{"compound": "NaLiTa2O6", "space_group": "R3, no. 146", "method": "PBE", "theoretical E_g [eV]": 3.48}